Computed values

Ba5As2OSe [P4/mmm, no. 123] by SevenNet-0 (machine-learned potential) -> formation energy per atom -1.61 eV/atom
Sn4Si7C [Pm, no. 6], (010)-plane biaxial strain: +1% by DFT-PBEsol -> calculated energy gap 0.00 eV
TlCoCl3 [P63/mmc], spins up-down-up-down by PBEsol+SOC -> net spin moment 0.00 μ_B/atom
PdTe [Fm-3m, no. 225], (001)-plane biaxial strain: +1% by DFT-PBEsol (remark: without LO-TO splitting) -> highest optical phonon frequency at Γ 152 1/cm